Simulation summary

amorphous InGaZnO_x (In/Ga/Zn molar ratio 5/1/6), Zn atom (bonded to 4 O; 3.45 Å from the defect) at interstitial H (charge +1; as a hydroxyl; nearest metals In at 2.6 Å, In at 2.6 Å, In at 2.7 Å, In at 2.8 Å and Zn at 3.5 Å) | HSE06 on r²SCAN geometries (remark: such values missed their lab check; a learned potential made the glass; includes a lasting rearrangement of the glass) | ⁶⁷Zn quadrupolar coupling constant C_Q: 17.2 MHz
bare W(110), bis(cyclopentadienyl)dihydridomolybdenum adsorbed on a full inhibitor layer of acetylacetone (enol) (bound by Hacac → C5H7O2* + ½ H2; 2.7 per nm²), less one molecule per cell,, 1.48 nm² cell | transition-state theory on r²SCAN+rVV10 (remark: not checked against measurements; with estimated vibrations) | molecular desorption activation energy from the local Arrhenius slope at 250 °C: 2.82 eV | log10 of the attempt frequency for molecular desorption in s⁻¹ at 250 °C: 17.9 | lg(k$_{des}$/s⁻¹), molecular desorption, T = 150 °C: -15.7 | lg(k$_{des}$/s⁻¹), molecular desorption, T = 250 °C: -9.3 | lg(k$_{des}$/s⁻¹), molecular desorption, T = 350 °C: -4.9
HCOOH adsorbed on amorphous SiO$_{2}$ with 4.1 F per nm², coverage 0.69 per nm², intact | HSE06-D3//r²SCAN+rVV10 (remark: not checked against measurements; one small patch, and a learned potential made the glass; the surface is metastable, as it has a lower form) | E$_{ad}$ (negative values indicate attraction to the surface): -0.40 eV
monoclinic HfO2(001) between Ti3AlC(001) electrodes, mean line of the regular Al atoms inside the electrode in a stack | PBEsol on r²SCAN geometries (remark: one small model of the interface; the frozen core made Al's shifts 12% off in test molecules) | 1σ site-to-site variation in initial-state ΔBE(Al 2p): 0.10 eV
amorphous form of Ga$_{2}$O$_{3}$, O atom (bonded to 3 Ga; 3.01 Å from the defect) at an O vacancy holding two H (charge 0; as two H on metals; the missing O was bonded to 3 Ga; nearest metals Ga at 1.6 Å, Ga at 1.8 Å, Ga at 2.7 Å, Ga at 2.8 Å and Ga at 3.4 Å) | r2SCAN (remark: not checked against measurements; a learned potential made the glass; with the core hole its sign may differ) | O 1s binding energy shift in the initial-state approximation, relative to the O mean in the pristine film: -0.62 eV | initial-state contribution to the O 1s binding energy shift, referenced to the same atom with no defect present: 0.02 eV
CH3CH(CH3)CH3 adsorbed on Al-terminated γ-TiAl(110) | optB88-vdW//rev-vdW-DF2 (remark: the same calculation in rev-vdW-DF2 missed its lab check on binding energies) | harmonic free energy of adsorption at 10 Pa and 200 °C: 0.67 eV | harmonic free energy of adsorption at 10 Pa and 300 °C: 0.88 eV | harmonic free energy of adsorption at 10 Pa and 400 °C: 1.09 eV
Ti substituting for Sc at the Σ5 (310)[001] symmetric tilt grain boundary in L1_2-Al$_{3}$Sc, one solute atom per 1.06 nm² | r2SCAN (remark: not checked against measurements) | effect of solute on work of separation, per solute atom, Rice-Wang (positive = cohesion-enhancing, negative = embrittling), ground-state solute site on either fracture surface: 0.12 eV | change in ideal work of separation per area, solute in its most stable free-surface site on either side: 0.02 J/m^2 | surface segregation energy from a substitutional site in bulk Al$_{3}$Sc, solute at its most stable site on either fracture surface (negative if bound): -0.13 eV
clean Cu(111), reaction Hf(OtBu)4 → C16H35HfO4* + H* (by C-H scission; Hf(OtBu)4 = tetrakis(tert-butoxo)hafnium) at a full inhibitor layer of aniline (bound by aniline → C6H6N* + ½ H2; 5.4 per nm²), 1.48 nm² cell | rev-vdW-DF2//r²SCAN+rVV10 (remark: not checked against measurements; a surface atom is drawn up, over an unknown barrier; from a constrained structure, not a true saddle) | energy of the transition state with respect to the separated reactants: 2.86 eV | activation barrier from the adsorbed state: 3.50 eV | change in transition-state energy due to the inhibitor (inhibited − uninhibited, most favorable site on each): 2.39 eV
Al$_{2}$O$_{3}$ film on the GaN(0001) substrate, O atom (bonded to 2 Al at 1.81 to 1.90 Å and 1 Ga at 1.87 Å; 2.7 Å from the defect's centre; 0.8 Å into the amorphous Al2O3 from the interface at the Ga face (0001) of GaN) at an O vacancy (charge 0; 0.8 Å into the amorphous Al2O3 from the interface at the Ga face (0001) of GaN) in a stack | r²SCAN ΔSCF on HSE06 geometries (remark: atoms' shifts narrowly missed their lab check; one small model of the interface; the glass has partly ordered) | defect-induced shift in the O 1s binding energy of the same atom: 0.11 eV
transition state of the gas-phase reaction HN(CH3)2 + Si(NH2)4 → NH3 + Si(NH2)3(N(CH3)2), singlet path; second reactant: a molecular model of an amino group; surface modeled: silicon nitride | ωB97X-D3(BJ) | absolute value of the imaginary frequency: 1280 cm⁻¹ | overall charge on the first reactant's atoms by Hirshfeld (stockholder) partitioning: 0.11 e
substrate-free ZrO$_{2}$ film with a thickness of 8 cation layers, cut parallel to the (001) plane of the polar Pca21 crystal, polar axis c, bare, faces named by its polarization as cut | LDA on r²SCAN+rVV10 geometries (remark: not checked against measurements; the film left that phase as it relaxed, and what it became depends on the search) | surface excess energy per unit area relative to the parent crystal, averaged over both sides: 1.843 J/m^2 | energy above the bulk monoclinic (P21/c) polymorph: 424.0 meV per cation | vacuum level offset ΔE$_{vac}$ (positive polar face minus negative polar face): -0.04 eV
transition structure for gas-phase silyl-group transfer between IrCl₃ and SiH₄ to form Ir(SiH₃)Cl₂ and HCl, triplet path, step 1 of 2 | ωB97X-D3(BJ) | H-Cl internuclear distance for the bond formed in going from reactants to products: 2.54 angstrom | H-Cl MBO (bond formed on reaction): 0.00